Simulation summary

compound  space group  functional  formation enthalpy [eV/atom]
monoclinic CaMgSi2Ge  #6  DFT (r2SCAN)  -0.14